Computed values

Crystal	Symmetry	Functional	Remark	Result
Tl3HgBr5	I4/mcm	r2SCAN+rVV10	-	E_form -0.81 eV atom⁻¹
RbFeCrSe2	I-4m2	r2SCAN	the magnetic order is undecided	net spin moment 0.20 μB per atom
TiTaO4	C2/m	r2SCANh	-	ρ 7.29 g/cm3; formation energy with respect to competing phases 65 meV/atom
Pb2(SO4)F2	C2/c	r2SCAN	-	E_form -1.92 eV atom⁻¹